DD-PBE0 on HSE06 geometries run on tetragonal SrTiO3 (I4/mcm), vacancy of O next to a vacancy of Ti, charge -1, spin 1/2, on the O site with 4 Sr and 2 Ti at a mean 2.49 Å, about C1 symmetry, nucleus: Sr with 11 O at 2.49 to 2.92 Å, 2.49 Å from the atom with the most spin (remark: this charge is never the stable one; some of the distortion may be the host's own) finished: electric quadrupole coupling constant of strontium-87 = -25.8 MHz, atomic spin population (Voronoi partitioning) = -0.004 electrons